Computed values

r2SCAN+D3(BJ) gives AgTe2O5 (space group C2/c) a mean density of states in a window of roughly ±0.4 eV centred on EF of 0.244 states/eV per atom.

DFT (r2SCAN) gives C3 Ge4 Si5 (space group P3m1, #156) (under biaxial strain of -0.8% in the (0001) plane) a mean density of states in a window of roughly ±0.4 eV centred on EF of 0.111 states/eV per atom, an energy difference ΔE with respect to the unstrained lattice of 1.354 meV per atom and an average in-plane stress (σxx + σyy)/2 (tensile > 0) of -1.652 GPa.